Simulation summary

[HSE] V_Si near the SiO₂/4H-SiC(11̄00) interface, site coordinated to 4 C in the 4H-SiC layer, at a distance of 3.7 Å from interface 1 (remark: one site in one model; this method missed its lab check): isotropic C1̄3 hyperfine coupling of the atom with the most spin at charge state -2 = 69.4 MHz